AgAlHfPd (F-43m) by GGA-PBEsol => elastic constant C44 56.42 GPa, Poisson's ratio (Hill average) 0.413
Ba3S2Se (P-3m1) by PET-MAD-S 1.6 (machine-learned potential) => elastic constant C44 32.57 GPa, Poisson's ratio (Hill average) 0.245, longitudinal speed of sound in a polycrystal 4.176 km/s, transverse speed of sound in a polycrystal 2.426 km/s, elastic Debye temperature 247.0 K